Computed values

r²SCAN+rVV10 predicts that a single B atom on a pristine freestanding 1H-WS₂ monolayer (where it lands) (remark: bonds of the sheet break open) has a distance along the surface normal from the sheet mid-plane of 1.62 Å, an atoms-in-molecules (Bader) charge of the boron atom of 1.10 e, a magnetic moment in the PAW sphere of B of 0.02 μ_B, a shortest distance between the guest B and the S atoms of the sheet of 1.84 Å, a shortest distance between the guest B and the W atoms of the sheet of 2.10 Å and a displacement of the most displaced sheet atom of 0.50 Å.

r²SCAN+rVV10 gives Zr single atom on pristine 1T-phase HfSe₂ monolayer, free-standing (where it lands) (remark: this method missed its lab check) an atom–sheet distance, measured from the sheet's mid-plane of 2.54 Å.